DFT results

Within r²SCAN, Ir on InAlAs2(001) is found to have a specific interface energy γ_i of 0.72 J/m^2.
3C-SiC (001) with a Sn overlayer was studied in r²SCAN, where its specific interface energy γ_i equals 1.60 J/m^2.
Si (110) with a Ti5Si3 overlayer, with Ge segregated at the interface was studied in r²SCAN, where its specific interface energy γ_i equals 0.70 J/m^2.
O-terminated diamond (111) with a Ca overlayer was studied in r²SCAN, where its specific interface energy γ_i equals -5.16 J/m^2.
AlN (0001) with a PdGa5 overlayer was studied in r²SCAN, where its specific interface energy γ_i equals 1.55 J/m^2.
Within r²SCAN, 4H-SiC (0001) with a TaRh3 overlayer is found to have a specific interface energy γ_i of 1.02 J/m^2.
Within r²SCAN, Si (110) with a VP overlayer is found to have a specific interface energy γ_i of 1.68 J/m^2.
Within r²SCAN, ZnO (0001) with a TaB2 overlayer is found to have a specific interface energy γ_i of -1.86 J/m^2.
Within r²SCAN, Si (001) with a Ru2Si overlayer, with W segregated at the interface is found to have a specific interface energy γ_i of 0.01 J/m^2.
Within r²SCAN, CdZnTe2 (001) with a PtSn4 overlayer is found to have a specific interface energy γ_i of 0.46 J/m^2.
Si (110) with a ReSi overlayer, with C segregated at the interface was studied in r²SCAN, where its specific interface energy γ_i equals 1.37 J/m^2.
Within r²SCAN, α-Ga2O3 (0001) with a TiC overlayer is found to have a specific interface energy γ_i of -2.88 J/m^2.
Within r²SCAN, InAs (001) with a TiPt3 overlayer is found to have a specific interface energy γ_i of 0.60 J/m^2.
Nb3Sn on AlGaN2(000-1) was studied in r²SCAN, where its specific interface energy γ_i equals 0.58 J/m^2.
CdZnTe2 (110) with a TiCu overlayer was studied in r²SCAN, where its specific interface energy γ_i equals 0.46 J/m^2.
Within r²SCAN, Si (111) with a C49-TiSi2 overlayer, with Pd segregated at the interface is found to have a specific interface energy γ_i of 1.01 J/m^2.
Within r²SCAN, H-terminated diamond (001) with a Ta2Co overlayer is found to have a specific interface energy γ_i of 3.05 J/m^2.
InGaP2 (110) with a PtSi overlayer was studied in r²SCAN, where its specific interface energy γ_i equals 0.79 J/m^2.
GaSb (001) with a HfMo2 overlayer was studied in r²SCAN, where its specific interface energy γ_i equals 0.65 J/m^2.
Cu on InP(001) was studied in r²SCAN, where its specific interface energy γ_i equals 0.92 J/m^2.
Within r²SCAN, N-terminated diamond (001) with a WIr overlayer is found to have a specific interface energy γ_i of 3.60 J/m^2.
Within r²SCAN, BeTe (110) with a Gd overlayer is found to have a specific interface energy γ_i of -1.37 J/m^2.
YB12 on AlGaN2(10-10) was studied in r²SCAN, where its specific interface energy γ_i equals 1.98 J/m^2.
Within r²SCAN, BeTe (110) with a Tb overlayer is found to have a specific interface energy γ_i of -1.30 J/m^2.
Within r²SCAN, SiGe (110) with a Zr5Si3 overlayer is found to have a specific interface energy γ_i of 0.81 J/m^2.
Within r²SCAN, Cd2SeTe (110) with a La overlayer is found to have a specific interface energy γ_i of -4.26 J/m^2.
Within r²SCAN, CuS2 on 3C-SiC(001) is found to have a specific interface energy γ_i of 0.43 J/m^2.
Within r²SCAN, H-terminated diamond (001) with a ZrRuSi overlayer is found to have a specific interface energy γ_i of 2.05 J/m^2.
Within r²SCAN, 6H-SiC (0001) with a RhGa overlayer is found to have a specific interface energy γ_i of 1.52 J/m^2.
3C-SiC (001) with a Be overlayer was studied in r²SCAN, where its specific interface energy γ_i equals 2.01 J/m^2.
Si (110) with a TiSi overlayer, with Pt segregated at the interface was studied in r²SCAN, where its specific interface energy γ_i equals 0.86 J/m^2.
InP (110) with a Zr overlayer was studied in r²SCAN, where its specific interface energy γ_i equals -2.78 J/m^2.